compound; symmetry; functional; energy of formation [eV/atom]
Ti₂Pd₂GeSi; R3m, rhombohedral; PBEsol; -0.69